{"formula": "AuAgSc2", "sg": "Fm-3m", "xc": "MACE-MPA-0 (machine-learned potential)", "GH [GPa]": 36.47, "Hill-averaged Young's modulus [GPa]": 94.70, "C11 [GPa]": 112.7, "C12 [GPa]": 61.10, "C44 [GPa]": 46.00, "Hill-averaged Poisson ratio": 0.298}
{"formula": "aluminum orthoniobate", "sg": "P21", "xc": "GGA-PBEsol", "GH [GPa]": 109.7, "Hill-averaged Young's modulus [GPa]": 283.0, "Hill-averaged Poisson ratio": 0.290, "longitudinal wave velocity of the polycrystalline aggregate [km/s]": 8.441, "transverse wave speed cT in a polycrystalline solid [km/s]": 4.589}
{"formula": "PtNi3Ge2Si2", "sg": "Pm", "xc": "PET-OMat-S (machine-learned potential)", "GH [GPa]": 55.21, "Hill-averaged Young's modulus [GPa]": 147.0}
{"formula": "Sn3Ge3N8", "sg": "Imm2", "xc": "PET-OMat-S+D3(BJ) (machine-learned potential)", "GH [GPa]": 117.9, "Hill-averaged Young's modulus [GPa]": 292.1, "Hill-averaged Poisson ratio": 0.239, "Vickers hardness (empirical model) [GPa]": 17.80, "longitudinal wave velocity of the polycrystalline aggregate [km/s]": 7.031, "transverse wave speed cT in a polycrystalline solid [km/s]": 4.119}
{"formula": "GaTaCGe", "sg": "R3m", "xc": "PET-OMAD-S (machine-learned potential)", "GH [GPa]": 20.38, "Hill-averaged Young's modulus [GPa]": 57.87, "C11 [GPa]": 140.2, "C12 [GPa]": 84.63, "C13 [GPa]": 115.5, "C33 [GPa]": 247.5}
{"formula": "In2GaAs3", "sg": "Imm2", "xc": "PET-OMat-S (machine-learned potential)", "GH [GPa]": 27.57, "Hill-averaged Young's modulus [GPa]": 70.42, "Hill-averaged Poisson ratio": 0.277, "Vickers hardness (empirical model) [GPa]": 4.163, "longitudinal wave velocity of the polycrystalline aggregate [km/s]": 4.126, "transverse wave speed cT in a polycrystalline solid [km/s]": 2.291}
{"formula": "ZrV3Si8", "sg": "C222", "xc": "SevenNet-l3i5 (machine-learned potential)", "GH [GPa]": 68.26, "Hill-averaged Young's modulus [GPa]": 179.4}
{"formula": "NaAgF2", "sg": "P4/mmm", "xc": "GGA-PBEsol", "GH [GPa]": 15.06, "Hill-averaged Young's modulus [GPa]": 41.82, "C11 [GPa]": 77.92, "C12 [GPa]": 63.42, "C13 [GPa]": 43.86}
{"formula": "ZrTa8AlC6", "sg": "P-6m2", "xc": "MACE-MPA-0 (machine-learned potential)", "GH [GPa]": 91.36, "Hill-averaged Young's modulus [GPa]": 244.8, "C11 [GPa]": 440.7, "C12 [GPa]": 198.7, "C13 [GPa]": 158.1, "C33 [GPa]": 390.6}
{"formula": "YScInN3", "sg": "P3m1", "xc": "DFT-LDA", "GH [GPa]": 112.0, "Hill-averaged Young's modulus [GPa]": 282.6, "C11 [GPa]": 374.5, "C12 [GPa]": 120.5, "C13 [GPa]": 108.2}
{"formula": "CuCo7", "sg": "P4/mmm", "xc": "SevenNet-l3i5 (machine-learned potential)", "GH [GPa]": 67.33, "Hill-averaged Young's modulus [GPa]": 176.5, "C11 [GPa]": 188.5, "C12 [GPa]": 136.1, "C13 [GPa]": 138.6, "C33 [GPa]": 198.0}
{"formula": "NaCl-type stannous selenide", "xc": "rev-vdW-DF2", "GH [GPa]": 30.39, "Hill-averaged Young's modulus [GPa]": 76.19, "Hill-averaged Poisson ratio": 0.254, "longitudinal wave velocity of the polycrystalline aggregate [km/s]": 3.915, "transverse wave speed cT in a polycrystalline solid [km/s]": 2.249, "Debye temperature from elastic constants [K]": 246.9, "experiment": "SnSe (Pnma): shear modulus = 9.7 GPa (ultrasonic pulse echo), Young's modulus = 26.4 GPa (ultrasonic pulse echo), transverse speed of sound = 1250 m/s, or 1.25 km/s (ultrasonic pulse echo); SnSe (phase not stated): Debye temperature = 210 K (80 K); SnSe (α, Pnma): Poisson's ratio = 0.22, longitudinal speed of sound = 2717 m/s"}